Simulation summary

Crystal & Symmetry & Method & Result \\
\hline
SrCuAl$_2$Si & I4mm & r²SCAN & field gradient Vzz (Si) -1.13 ×10²¹ V/m²; field gradient's asymmetry (Si) 0.00 \\
AuCu3-type LaSn$_3$ & - & r²SCAN & field gradient Vzz (La) 0.00 ×10²¹ V/m²; field gradient Vzz (Sn) 17.2 ×10²¹ V/m²; field gradient's asymmetry (Sn) 0.00 \\
CrIr$_5$P & P4/mmm & r²SCAN & field gradient Vzz (Cr) -1.07 ×10²¹ V/m²; field gradient's asymmetry (Cr) 0.00; quadrupole coupling size (Cr) 3.87 MHz; highest NQR line (Cr) 1.93 MHz; field gradient Vzz (P) 1.51 ×10²¹ V/m²; field gradient's asymmetry (P) 0.00 \\
YMnFeO$_5$ & Pbam & r2SCAN+U & field gradient Vzz (Y) 4.77 ×10²¹ V/m²; field gradient's asymmetry (Y) 0.98; field gradient Vzz (Mn) -3.14 ×10²¹ V/m²; field gradient's asymmetry (Mn) 0.88; quadrupole coupling size (Mn) 25.1 MHz; highest NQR line (Mn) 6.77 MHz \\